First-principles data

Q: What does r²SCAN+rVV10 with HSE06 band edges give for the point defect N_Te in orthorhombic Sc2TeS2 (space group Immm, No. 71) (in the growth environment that most promotes this defect)?
A: The formation energy with Fermi level at valence band top (charge 0) is 3.23 eV and the formation energy with Fermi level at valence band top (charge -1) is 3.25 eV.

Task: estimate the r²SCAN with HSE06 band edges result for the point defect P_F in tetragonal BaZnPF (space group P4/nmm, No. 129) (in the growth environment that most promotes this defect) (remark: further charges may be stable).
Answer: formation energy with Fermi level at valence band top (charge 0) 4.50 eV, formation energy with Fermi level at valence band top (charge -1) 5.46 eV and formation energy with Fermi level at valence band top (charge -2) 7.20 eV